{"compound": "Si(111):H with one H per top Si", "system": "etch step H2O2(g) → H2O (near the surface, with no covalent bond to it) + O (on its neighbour Si and the site's own Si), with the surface's Si-Si (the named bond) parted (the first reaction of H2O2 near the Si-Si back bond of (*Si)2Si(OH)2; once the site has reacted with 1 H2O), 1.15 nm² cell", "method": "HSE06-D3(BJ)//r2SCAN+rVV10 with a ωB97M-V cluster correction", "remark": "not checked against measurements", "adsorption energy of the unreacted molecule (negative = exothermic) [eV]": -0.48, "energy of the product relative to the separated reactants [eV]": -5.67}
{"compound": "α-cristobalite SiO2(101) with 4.9 single silanols per nm²", "system": "reaction OH* + aniline → NHPh* + H2O (surface group's replacement), 1.63 nm² cell", "method": "ωB97M-V//r2SCAN+rVV10 with a CCSD(T) cluster correction", "remark": "not checked against measurements", "precursor-state adsorption energy before reaction (negative = bound) [eV]": -0.82, "reaction energy after desorption of the gaseous product, relative to the separated reactants [eV]": 0.18, "energy of reaction from isolated reactants to adsorbed products, before any product desorbs [eV]": -0.07, "desorption energy of the gaseous product [eV]": 0.25}